Calculated properties

* ordered NbAs1.5P0.5 (Cm, No. 8), (010)-oriented surface, thickness t = 6.7 Å: rev-vdW-DF2 (remark: doubtful) work function φ 4.71 eV